Calculated properties

Within DD-PBE0 on HSE06 geometries, substitutional K on the Al site (K_Al) in w-aluminum nitride (charge -1, spin 1/2, about Cs symmetry, nucleus: Al with 4 N at 1.87 to 1.90 Å, 4.48 Å from the atom with the most spin, mean of 2 alike) (remark: the sign means little, as η is near 1) is found to have a quadrupole coupling constant C_Q(²⁷Al) of -2.80 MHz.